Calculated properties

Within ωB97X-D3(BJ), gaseous HfCl3I (name: trichloroiodohafnium) is found to have a Hf-Cl distance (center to ligand) of 2.312 Å, a Hf-I distance of 2.648 Å, a Cl-Hf-Cl angle of 109 degrees, a smallest Cl-Hf-I angle of 109 degrees and a largest Cl-Hf-I angle of 110 degrees.
Within ωB97X-D3(BJ), the transition state of the gas-phase ligand exchange HfCl4 + SiH2Cl2 → HfHCl3 + SiHCl3 (singlet path, step 1 of 2) is found to have a Hf-Cl distance (bond that the reaction breaks) of 2.57 Å, a Hf-Cl Mayer bond order (bond that the reaction breaks) of 0.53, a Si-H distance (bond that the reaction breaks) of 1.59 Å, a Si-H Mayer bond order (bond that the reaction breaks) of 0.61, a Hf-H distance (bond that the reaction forms) of 2.03 Å and a Hf-H Mayer bond order (bond that the reaction forms) of 0.30.
the gas-phase reaction HfCl4 + Si(OCH3)(OSiH3)3 → Hf(CH3O)Cl3 + SiCl(OSiH3)3 (second reactant: a molecular model of a methoxy group; surface modeled: silica) was studied in ωB97X-D3(BJ), where its Hf-Cl distance (reacting bond in the first reactant) equals 2.31 Å, its Hf-Cl Mayer bond order (reacting bond in the first reactant) equals 1.17, its Hirshfeld charge on the Hf in the first reactant equals 0.66 e, its Si-O distance (reacting bond in the second reactant) equals 1.62 Å, its Si-O Mayer bond order (reacting bond in the second reactant) equals 1.24 and its Hirshfeld charge on the Si at the reaction site in the second reactant equals 0.6 e.
Within ωB97X-D3(BJ), gaseous HfCl3(OiPr) (name: trichloro(isopropoxo)hafnium) is found to have a Hf-Cl distance (center to ligand) of 2.342 Å, a Hf-O distance of 1.870 Å, a smallest Cl-Hf-Cl angle of 110 degrees, a largest Cl-Hf-Cl angle of 111 degrees, a smallest Cl-Hf-O angle of 108 degrees and a largest Cl-Hf-O angle of 109 degrees.
Within ωB97X-D3(BJ), an intermediate formed when HfCl4 undergoes gas-phase ligand exchange with BH3 to yield HfHCl3 and BH2Cl (singlet, both breaking and forming bonds present) is found to have a Hf-Cl distance (bond that the reaction breaks) of 2.56 Å, a Hf-Cl Mayer bond order (bond that the reaction breaks) of 0.53, a B-H distance (bond that the reaction breaks) of 1.24 Å, a B-H Mayer bond order (bond that the reaction breaks) of 0.71, a Hf-H distance (bond that the reaction forms) of 2.17 Å and a Hf-H Mayer bond order (bond that the reaction forms) of 0.25.
the transition state of the gas-phase reaction HfCp2Cl2 + cyclo[NHSiH2NHSiH2] → Hf(cyclo[NSiH2NHSiH2])Cp2Cl + HCl (singlet path; second reactant: a molecular model of a silazane ring of two Si; surface modeled: silicon nitride) was studied in ωB97X-D3(BJ), where its Hf-Cl distance (breaking bond) equals 3.84 Å, its Hf-Cl Mayer bond order (breaking bond) equals 0.16, its H-N distance (breaking bond) equals 1.40 Å, its H-N Mayer bond order (breaking bond) equals 0.25, its Hf-N distance (forming bond) equals 2.14 Å and its Hf-N Mayer bond order (forming bond) equals 0.75.
the gas-phase protonolysis TS for HfCl4 + CH3OH → Hf(CH3O)Cl3 + HCl (singlet-state reaction) was studied in ωB97X-D3(BJ), where its Hf-Cl distance (breaking bond) equals 2.76 Å, its Hf-Cl Mayer bond order (breaking bond) equals 0.40, its H-O distance (breaking bond) equals 1.44 Å, its H-O Mayer bond order (breaking bond) equals 0.19, its Hf-O distance (forming bond) equals 2.00 Å and its Hf-O Mayer bond order (forming bond) equals 0.84.
Within ωB97X-D3(BJ), the reactant complex of the gas-phase reaction HfCpCl3 + Si(NH2)3 → HfCpCl2 + SiCl(NH2)3 (doublet; second reactant: a molecular model of a K centre, which is a threefold Si with an unpaired electron; surface modeled: silicon nitride) is found to have a Hf-Cl distance (bond that the reaction breaks) of 2.49 Å, a Hf-Cl Mayer bond order (bond that the reaction breaks) of 0.88, a Si-Cl distance (bond that the reaction forms) of 3.29 Å and a Si-Cl Mayer bond order (bond that the reaction forms) of 0.03.
gaseous HfCl(OH)2⁺ (singlet, cation of: chlorodihydroxohafnium) was studied in ωB97X-D3(BJ), where its Hf-Cl distance equals 2.288 Å, its Hf-O distance (center to ligand) equals 1.863 Å, its smallest Cl-Hf-O angle equals 112 degrees, its largest Cl-Hf-O angle equals 113 degrees and its O-Hf-O angle equals 114 degrees.
Within ωB97X-D3(BJ), the reactant complex of the gas-phase reaction HfCpCl3 + Si(NH2)4 → Hf(NH2)CpCl2 + SiCl(NH2)3 (singlet; second reactant: a molecular model of an amino group; surface modeled: silicon nitride) is found to have a Hf-Cl distance (bond that the reaction breaks) of 2.50 Å, a Hf-Cl Mayer bond order (bond that the reaction breaks) of 0.87, a Si-N distance (bond that the reaction breaks) of 1.78 Å, a Si-N Mayer bond order (bond that the reaction breaks) of 0.96, a Hf-N distance (bond that the reaction forms) of 2.38 Å and a Hf-N Mayer bond order (bond that the reaction forms) of 0.48.
Within ωB97X-D3(BJ), the gas-phase reaction HfCpCl3 + HOSiH2OSiH2OH → Hf(OSiH2OSiH2OH)CpCl2 + HCl (second reactant: a molecular model of a pair of neighbouring silanols; surface modeled: silica) is found to have a Hf-Cl distance (reacting bond in the first reactant) of 2.35 Å, a Hf-Cl Mayer bond order (reacting bond in the first reactant) of 1.10, a Hirshfeld charge on the Hf in the first reactant of 0.56 e, a H-O distance (reacting bond in the second reactant) of 0.97 Å and a H-O Mayer bond order (reacting bond in the second reactant) of 0.93.
Within ωB97X-D3(BJ), gaseous HfCl2Br2⁺ (doublet, cation of: dibromodichlorohafnium) is found to have a Hf-Cl distance (center to ligand) of 2.269 Å, a Hf-Br distance (center to ligand) of 2.529 Å, a Br-Hf-Br angle of 71 degrees, a Br-Hf-Cl angle of 116 degrees and a Cl-Hf-Cl angle of 116 degrees.
gaseous HfCl(OMe)2⁻ (singlet, anion of: chlorodimethoxohafnium) was studied in ωB97X-D3(BJ), where its Hf-Cl distance equals 2.436 Å, its Hf-O distance (center to ligand) equals 1.936 Å, its smallest Cl-Hf-O angle equals 119 degrees, its largest Cl-Hf-O angle equals 120 degrees and its O-Hf-O angle equals 121 degrees.
Within ωB97X-D3(BJ), gaseous HfCl2(NH2)⁺ (singlet, cation of: amidodichlorohafnium) is found to have a Hf-Cl distance (center to ligand) of 2.274 Å, a Hf-N distance of 1.954 Å, a Cl-Hf-Cl angle of 118 degrees and a Cl-Hf-N angle of 110 degrees.
the gas-phase ligand-exchange reaction HfCl4 + SiH3N(CH3)2 → Hf(N(CH3)2)Cl3 + SiH3Cl was studied in ωB97X-D3(BJ), where its Hf-Cl distance (reacting bond in the first reactant) equals 2.31 Å, its Hf-Cl Mayer bond order (reacting bond in the first reactant) equals 1.17, its Hirshfeld charge on the Hf in the first reactant equals 0.66 e, its Si-N distance (reacting bond in the second reactant) equals 1.72 Å, its Si-N Mayer bond order (reacting bond in the second reactant) equals 1.11 and its Hirshfeld charge on the Si in the second reactant equals 0.34 e.
Within ωB97X-D3(BJ), gaseous HfCl3(OiPr)⁺ (doublet, cation of: trichloro(isopropoxo)hafnium) is found to have a Hf-Cl distance (center to ligand) of 2.289 Å, a Hf-O distance of 2.067 Å, a smallest Cl-Hf-Cl angle of 113 degrees, a largest Cl-Hf-Cl angle of 114 degrees, a smallest Cl-Hf-O angle of 101 degrees and a largest Cl-Hf-O angle of 109 degrees.
Within ωB97X-D3(BJ), the activated complex of the bimolecular gas-phase abstraction in which HfCl4 and SiH3 react to form HfCl3 and SiH3Cl (doublet-state reaction) is found to have a Hf-Cl distance (breaking bond) of 2.76 Å, a Hf-Cl Mayer bond order (breaking bond) of 0.30, a Si-Cl distance (forming bond) of 2.10 Å and a Si-Cl Mayer bond order (forming bond) of 0.96.
the gas-phase reaction HfCl4 + cyclo[NHSiH2NHSiH2] → Hf(cyclo[NSiH2NHSiH2])Cl3 + HCl (second reactant: a molecular model of a silazane ring of two Si; surface modeled: silicon nitride) was studied in ωB97X-D3(BJ), where its Hf-Cl distance (reacting bond in the first reactant) equals 2.31 Å, its Hf-Cl Mayer bond order (reacting bond in the first reactant) equals 1.17 and its Hirshfeld charge on the Hf in the first reactant equals 0.66 e.
the protonolysis reaction HfF4(g) + HCl(g) → HfClF3(g) + HF(g) was studied in ωB97X-D3(BJ), where its Hf-Cl distance (new bond in the first product) equals 2.34 Å, its Hf-Cl Mayer bond order (new bond in the first product) equals 1.08, its Hirshfeld charge on the Hf in the first product equals 0.96 e, its H-F distance (new bond in the second product) equals 0.93 Å and its H-F Mayer bond order (new bond in the second product) equals 0.97.
Within ωB97X-D3(BJ), the transition state for HfCl4 + cyclo[CH2SiH2CH2SiH2] → Hf(CH2SiH2CH2SiH2Cl)Cl3 in the gas phase (singlet path; second reactant: a molecular model of a carbosilane ring of two Si; surface modeled: a low-k organosilicate) (remark: another of the model's groups binds in the highest saddle, which may lie too low) is found to have a Hf-Cl distance (breaking bond) of 2.58 Å, a Hf-Cl Mayer bond order (breaking bond) of 0.52, a Si-C distance (breaking bond) of 2.19 Å, a Si-C Mayer bond order (breaking bond) of 0.59, a Hf-C distance (forming bond) of 2.37 Å and a Hf-C Mayer bond order (forming bond) of 0.54.
the gas-phase reaction HfCl4 + Si(OH)(NH2)3 → Hf(OSi(NH2)3)Cl3 + HCl (second reactant: a molecular model of a silanol on nitride; surface modeled: silicon nitride) was studied in ωB97X-D3(BJ), where its Hf-Cl distance (reacting bond in the first reactant) equals 2.31 Å, its Hf-Cl Mayer bond order (reacting bond in the first reactant) equals 1.17, its Hirshfeld charge on the Hf in the first reactant equals 0.66 e, its H-O distance (reacting bond in the second reactant) equals 0.96 Å and its H-O Mayer bond order (reacting bond in the second reactant) equals 0.94.
gaseous HfCl2(OMe)⁺ (singlet, cation of: dichloro(methoxo)hafnium) was studied in ωB97X-D3(BJ), where its Hf-Cl distance (center to ligand) equals 2.279 Å, its Hf-O distance equals 1.833 Å, its Cl-Hf-Cl angle equals 113 degrees and its Cl-Hf-O angle equals 111 degrees.
gaseous HfClBr⁺ (doublet, cation of: bromochlorohafnium) was studied in ωB97X-D3(BJ), where its Hf-Cl distance equals 2.238 Å, its Hf-Br distance equals 2.377 Å and its Br-Hf-Cl angle equals 111 degrees.
the transition state for HfCl4 + Si(OH)(CH3)(OSiH3)2 → Hf(OSi(CH3)(OSiH3)2)Cl3 + HCl in the gas phase (singlet path; second reactant: a molecular model of a silanol beside a methyl; surface modeled: a low-k organosilicate) was studied in ωB97X-D3(BJ) (remark: another of the model's groups binds in the highest saddle, which may lie too low), where its Hf-Cl distance (breaking bond) equals 2.77 Å, its Hf-Cl Mayer bond order (breaking bond) equals 0.40, its H-O distance (breaking bond) equals 1.45 Å, its H-O Mayer bond order (breaking bond) equals 0.20, its Hf-O distance (forming bond) equals 2.10 Å and its Hf-O Mayer bond order (forming bond) equals 0.68.